DFT results

1. YRh3Al (space group Pm-3m, no. 221): DFT (PBEsol) ΔHf -0.26 eV per atom
2. TaMo3 (space group P4/mmm, no. 123): DFT (PBE) ΔHf -0.12 eV per atom
3. HfZr2C3 (space group P-3m1, no. 164): DFT (PBEsol) ΔHf -0.96 eV per atom
4. CuRu3Al2 (space group P-3m1, no. 164): DFT (PBEsol) ΔHf -0.26 eV per atom
5. B2NP (space group Pmc21, no. 26): DFT (PBE) ΔHf -0.38 eV per atom
6. CdTe (space group P63/mmc): MACE-MPA-0 (machine-learned potential) ΔHf -0.29 eV per atom [experiment: CdTe (F-43m): formation enthalpy -92.47 kJ/mol]
7. SrNa (space group Pm-3m, no. 221): PBE+SOC ΔHf -0.02 eV per atom
8. ZrTaC2 (space group P4/mmm, no. 123): DFT (PBEsol) ΔHf -0.82 eV per atom
9. GaAl2P3 (space group P3m1, no. 156): PET-OMAD-S (machine-learned potential) ΔHf -0.51 eV per atom
10. Ca3Pb (space group Pm-3m, no. 221): PET-OMAD-S (machine-learned potential) ΔHf -0.42 eV per atom
11. NbRuRhGa (space group P4mm, no. 99): DFT (PBE) ΔHf -0.44 eV per atom
12. NiIn2 (space group I4/mcm, no. 140): DFT (PBEsol) ΔHf -0.15 eV per atom
13. NbCo2Al (space group P4/mmm, no. 123): DFT (PBEsol) ΔHf -0.37 eV per atom
14. Cd2ZnTe3 (space group I-4m2): LAK ΔHf -0.61 eV per atom
15. In4P3Bi (space group I-42m, no. 121): DFT-LDA ΔHf -0.12 eV per atom
16. RhIn3 (space group Pm-3m): optB88-vdW ΔHf 0.09 eV per atom
17. NiAsS (space group P213): DFT-LDA ΔHf -0.50 eV per atom
18. MoVC (space group P3m1, no. 156): optB86b-vdW ΔHf -0.36 eV per atom
19. GaIn2P3 (space group I-4m2, no. 119): PET-MAD-S 1.6 (machine-learned potential) ΔHf -0.40 eV per atom
20. SrCd2Sb2 (space group P-3m1, no. 164): PET-OMAD-S (machine-learned potential) ΔHf -0.51 eV per atom
21. AgNiAl3 (space group P3m1, no. 156): RPBE (remark: doubtful: it includes the strain energy of another functional's geometry) ΔHf -0.27 eV per atom
22. VZrC2 (space group P-6m2, no. 187): PET-OMat-S (machine-learned potential) ΔHf -0.34 eV per atom
23. HfTaC2 (space group P-3m1, no. 164): DFT (PBEsol) ΔHf -0.40 eV per atom
24. BaGaGeH (space group P3m1, no. 156): DFT (PBEsol) ΔHf -0.56 eV per atom